Computed values

rev-vdW-DF2 predicts that substitutional Hf at a top-layer Si site of the Si-terminated C54-TiSi₂(111) surface (axes a < b < c, Hf relaxes off the site) (remark: the clean surface is partly reconstructed) has a height of Hf relative to the top atomic plane of the clean surface of 0.58 Å, an off-centre displacement of the hafnium atom of 2.21 Å, a distance from the hafnium atom to its nearest silicon neighbor of 2.62 Å, a distance from the hafnium atom to its nearest titanium neighbor of 2.64 Å, a q_Bader(Hf) of 0.78 e and a Δr_max (host atoms) of 0.49 Å.